## ordered HgI₀.₅Cl₀.₅ (I4mm, No. 107)
HSE06+D3 results
calculated band gap: 2.6 eV